Calculations on cubic ordered SnSe$_{0.75}$S$_{0.25}$ [Pm$\bar{3}$m, no. 221] with PBEsol (remark: doubtful: the cell and its end members may not have kept one structure) yield a ΔH$_{mix}$ relative to SnSe (Fm$\bar{3}$m) and SnS (Fm$\bar{3}$m) of 10.20 meV/atom.